## reaction Ir(acac)3* → Ir(CH3C(O)CHC(CH2)O)(acac)2* + H* on Al/Ir-terminated IrAl(110), acac: acetylacetonate
rev-vdW-DF2 results
remark: this method missed its lab check
activation barrier from the adsorbed reactant: 0.52 eV
energy of the transition state relative to the gas-phase reactant: -0.75 eV

## bulk In2O3 (Ia-3), etch reaction 1/2 In2O3(s) + 3 HCl(g) + 2 PEt3(g) → InCl3(PEt3)2(g) + 1.5 H2O(g)
ωB97M-V//r²SCAN+rVV10 results
remark: only r2SCAN+rVV10 has a lab check's verdict
overall reaction energy per atom removed: -2.79 eV

## the reaction CH3CH2CH2* → CH3CHCH2* + H* on Ru(10-11)
harmonic transition-state theory on rev-vdW-DF2 results
remark: this method missed its lab check on barriers
log10 of the forward rate constant in s⁻¹ (200 °C): 11.9
log10 of the forward rate constant in s⁻¹ (300 °C): 12.1
log10 of the forward rate constant in s⁻¹ (400 °C): 12.2
log10 of the backward rate constant in s⁻¹ (300 °C, per site at unit coverages): 7.0

## TiSi(2 1 0) surface (Pnma), outer planes as cut: Si2/Ti2/Ti2/Si2 at depths of 0.0/0.1/0.6/0.8 Å, axes: 6.5 × 3.6 × 5.0 Å
rev-vdW-DF2 results
remark: not checked against measurements
work function: 4.59 eV

## HfZrO4 (Pc), F–Mg complex (FO–MgHf), polar orthorhombic phase, Hf and Zr in alternate (001) planes, charge -1, on the O site with 2 Hf at 2.04 to 2.13 Å and 1 Zr at 2.17 Å, atom: F with 1 Mg at 2.09 Å, 1 Hf at 2.25 Å, 1 Zr at 2.29 Å and 3 O at 2.52 to 2.68 Å, part of the defect
HSE06 ΔSCF on r²SCAN geometries results
remark: such values missed their lab check, which had only other elements
core-level F 1s binding-energy shift (relative to F on O's site at charge +1): -0.92 eV

## Al2O3 on the cation-terminated In0.5Ga0.5As(001) surface, O atom (bonded to 3 Al at 1.74 to 1.87 Å; 5.4 Å into the amorphous Al2O3 from the interface) in a stack
r²SCAN ΔSCF on HSE06 geometries results
remark: atoms' shifts narrowly missed their lab check; one small model of the interface; the alloy is an ordered stand-in
core-level O 1s binding-energy shift (relative to the mean line inside the amorphous Al2O3): -0.50 eV

## hydroxylated monoclinic ZrO2 (-111) facet with 4.5 μ-OH groups per nm², surface Zr atom (bonded to 6 O, and to N of the adsorbate; 1.5 Å below the adsorbate-free surface's top heavy atom; one of 2 alike) beside the adsorbed product of the step O-H* + ZrCp(NMe2)3 → O-Zr(C5H5)(NMe2)2* + HNMe2, 0.75 nm⁻² coverage
r²SCAN ΔSCF on r²SCAN+rVV10 geometries results
remark: its lab check passed, but had no case like this; its calibration, in a metal, may not carry over; the product may have lower forms; less sure for a transition metal in a compound
core-level Zr 3d5/2 binding energy (from the vacuum level of the adsorbate-free surface, calibrated to one measured line): 186.05 eV

## amorphous InGaZnO4 (cooled at 270 K/ps), interstitial H (charge 0; as H on metal; nearest metals Zn at 1.8 Å, In at 2.1 Å, In at 2.7 Å, Ga at 3.2 Å and In at 3.5 Å)
HSE06 on r²SCAN geometries results
remark: not checked against measurements; a learned potential made the glass; the structure isn't a minimum in HSE06; this form is never the stable one in HSE06
standard deviation of the whole ESR pattern from In, Ga and H hyperfine splittings: 42.8 mT
standard deviation of the whole ESR pattern from In, Ga and H hyperfine splittings (without the nucleus that adds most): 16.5 mT
participation ratio of the spin (as a share of a cell of about 170 atoms): 0.041

## an intermediate of the gas-phase ligand exchange Ni(CH2CHCH2)2 + BH3 → NiH(CH2CHCH2) + BH2CH2CHCH2, singlet, with both the old and the new bonds
ωB97X-D3(BJ) results
Ni-C distance (bond that the reaction breaks): 2.16 Å
Ni-C Mayer bond order (bond that the reaction breaks): 0.85
B-H distance (bond that the reaction breaks): 1.32 Å
B-H Mayer bond order (bond that the reaction breaks): 0.58
Ni-H distance (bond that the reaction forms): 1.65 Å
Ni-H Mayer bond order (bond that the reaction forms): 0.39

## the aqueous cleavage of the Y-O bond of Y(OH)F(H2O)-OY(OH)2(H2O) (a cluster model of Y2O3) by HF, 3 further explicit waters, etchant at 1 mol/L, a path on which the metal first binds the new group
ωB97M-V/SMD//B3LYP-D4 results
remark: this method missed its lab check; the change with temperature is unreliable; another path, with a much lower barrier, may be taken instead; the metal has fewer neighbors than in many solids, so may react far more easily than its film; the metal may hold too few waters; ωB97M-V's barriers on metals are below measured ones; forms with a further bridge, which can be much lower, were left out
Gibbs energy barrier at 80 °C (largest rise from the reactants or any minimum reached first): 45.2 kJ/mol
log10 of the Eyring rate per bond in s⁻¹ (80 °C, 1 mol/L of etchant): 6.2

## gas-phase formation of Zr(SiH3)Cl3 and HCl from ZrCl4 and SiH4 by silylation
transition-state theory with Eckart tunneling on ωB97M-V//ωB97X-D3(BJ) results
remark: not checked against measurements
log10 of the rate constant in cm³ molecule⁻¹ s⁻¹ (100 °C, high-pressure limit): -40.6
log10 of the rate constant in cm³ molecule⁻¹ s⁻¹ (200 °C, high-pressure limit): -34.5
log10 of the rate constant in cm³ molecule⁻¹ s⁻¹ (300 °C, high-pressure limit): -30.5
log10 of the rate constant in cm³ molecule⁻¹ s⁻¹ (400 °C, high-pressure limit): -27.7

## atomic Cl adsorbed on Cu(100), with half a layer of Cl in fourfold hollows (c(2×2)), adsorbate density 0.99 nm^-2
vdW-DF2 results
shortest bond from adsorbate Cl to surface Cu: 2.47 Å

## 4H-SiC, Cl atom occupying a C lattice site (ClC), 4H polytype, charge 0, spin 1/2, on the hexagonal site of C, about Cs symmetry, nucleus: C with 4 Si at 1.88 to 1.89 Å, 4.38 Å from the atom with the most spin
PBEsol on HSE06 geometries results
isotropic ¹³C hyperfine coupling a: 23.4 MHz
axial ¹³C hyperfine coupling b (A∥ = a + 2b): 1.54 MHz
net spin on the atom (in its Voronoi cell): 0.017 electrons

## methylated amorphous SiO2 with 2.8 × 10¹⁴ Si-CH3/cm² and 1.4 × 10¹⁴ OH/cm² (SiOCH model), reaction Ru(tmm)(CO)3 → Ru(tmm)(CO)2* + CO (Ru(tmm)(CO)3 = tricarbonyl(trimethylenemethane)ruthenium) at a full inhibitor layer of HCOOH (bound by HCOOH + OH* → CHO2* + H2O; 1.4 per nm²), 10 Pa gas pressure, 1.45 nm² cell
transition-state theory on ωB97M-V//r²SCAN+rVV10 results
remark: not checked against measurements; an unconfirmed saddle; one patch of a glass that a learned potential made; the slab may have a lower form; with estimated vibrations
Arrhenius activation energy of the reaction from the adsorbed state (250 °C): 1.60 eV
log10 of the rate constant of the reaction from the adsorbed state in s⁻¹ (250 °C): -2.4
log10 of the reverse rate constant in s⁻¹ (250 °C): 8.0
log10 of the reaction probability per collision (250 °C): -15.6

## polar o-phase of HfO2 (space group Pca2_1) doped with V at 12.5% of cation sites and charge-balanced by vacancies on 3.12% of cation sites, zero pressure, single Hf27V4O64 SQS realization, lowest switching path found with all atoms free to move independently, 32 f.u.
r²SCAN results
remark: not checked against measurements
switching barrier: 27.8 meV per formula unit

## Ti-site-substituted SrTiO3 in the perovskite structure (1 Hf per 4 f.u.), film orientation: (110), biaxial strain: +2%, SG: P1
DD-PBE0 on r²SCAN+rVV10 geometries results
remark: not checked against measurements; for one orientation of the dopants
theoretical band gap: 4.05 eV

## amorphous HfO2 with 6.7 OH/nm², reaction O-H* + TiCl4 → O-TiCl3* + HCl, 10 Pa gas pressure, 1.19 nm² cell
transition-state theory on ωB97M-V//r²SCAN+rVV10 results
remark: r2SCAN+rVV10 missed its lab check on sticking probabilities; includes a surface proton's move; one patch of a glass that a learned potential made; the adsorbed molecule has a nearly broken bond
Arrhenius activation energy of the reaction from the adsorbed state (250 °C): 0.85 eV
log10 of the rate constant of the reaction from the adsorbed state in s⁻¹ (250 °C): 4.6

## interstitial Cu atom in sp²-bonded a-BN, charge state -1, E_F at midgap, averaged over the lowest-energy site of each cell
r²SCAN+rVV10 on r²SCAN geometries results
remark: not checked against measurements; the glass is a bond-switching model; the glass settled further in some cells
solution energy (against bulk Cu): 1.63 eV
solution energy (against a free Cu atom): -2.51 eV

## a-Ga2O3, Ga atom (bonded to 4 O; to 5 O without the defect; 3.82 Å from the defect) at an O vacancy (charge +2; the missing O was bonded to 3 Ga; nearest metals Ga at 2.4 Å, Ga at 2.4 Å, Ga at 3.0 Å, Ga at 3.2 Å and Ga at 3.5 Å)
r²SCAN results
remark: such values missed their lab check; a learned potential made the glass; includes a lasting rearrangement of the glass
quadrupole coupling C_Q of ⁷¹Ga: 18.1 MHz
field-gradient asymmetry η: 0.83

## calcium-doped HfO2 in the polar Pca2_1 phase, Ca on 3.12% of cation sites with compensating V_O on 1.56% of O sites, (111) film, 0% biaxial strain, Hf31CaO63 SQS cell, homogeneous polarization switching via the tetragonal phase
HSE06 on r²SCAN+rVV10 geometries results
theoretical band gap (at the transition state): 5.78 eV

## dimerized Si(100)-(2×1) slab bearing one OH per dimer along one side of the row and one H per dimer along the other, inhibitor layer of (dimethylamino)trimethylsilane (bound by SiMe3(NMe2) + H* → SiC3H9* + C2H7N), surface cell area 1.18 nm²
HSE06-D3(BJ)//r²SCAN+rVV10 results
remark: r2SCAN+rVV10 missed its lab check on layers' densities and losses
saturation coverage (until sites run out or further molecules gain over 0.5 eV less than the first): 3.4 molecules per nm²

## amorphous Si3N4 with 4.3 NH2 and 4.3 NH per nm², reaction N-H* + MoO2Cl2 → N-MoO2Cl* + HCl at a full inhibitor layer of 2,2,6,6-tetramethyl-3,5-heptanedione (enol) (bound by Hthd + NH2* → C11H19O2* + NH3; 1.7 per nm²), less one molecule per cell,, 1.16 nm² cell
r²SCAN+rVV10 results
remark: not checked against measurements; its edge-sharing tetrahedra may be unusually reactive; one patch of a glass that a learned potential made; the reference layer relaxed to a lower form; the slab has a lower form
transition-state energy (relative to the separated reactants): 0.00 eV
activation barrier (from the adsorbed state): 1.08 eV
reaction energy (from the separated reactants to the adsorbed products): -0.32 eV
reaction energy (from the separated reactants to the separated products): 0.09 eV

## zinc-blende GaP (F-43m), Na on Ga's site
DD-RSH-CAM results
transition level above valence band (-1/-2): 0.93 eV
transition level below conduction band (-1/-2): 1.38 eV

## first transition state in the aqueous cleavage of the Si-O bond of Si(OSiH3)2(NH2)-OSiH3 (a cluster model of silicon oxynitride) by H3PO4, 3 further explicit waters, etchant at 1 mol/L, associative path; at this point: Si-O forms and H transfer
B3LYP-D4/C-PCM results
Si-O distance (bond to the leaving group): 1.616 Å
magnitude of the imaginary frequency: 73 cm-1
Si-O distance (forming bond): 2.202 Å
angle between the forming bond and the bond to the leaving group: 85 degrees